Computed values

## TiNb6N7 (R-3m)
PET-OMat-S (machine-learned potential) results
K_0: 274 GPa

## KLaHf2S6 (P4/mmm)
revPBE results
remark: doubtful: the cell is unstable against strain in DFT
K_0: 72 GPa

## monoclinic VW2Ge3Si3 (Cm, monoclinic)
PET-MAD-S 1.6 (machine-learned potential) results
K_0: 179 GPa

## orthorhombic zirconium molybdenum nitride Zr3MoN4 (Cmmm, orthorhombic)
PET-OMat-S (machine-learned potential) results
K_0: 253 GPa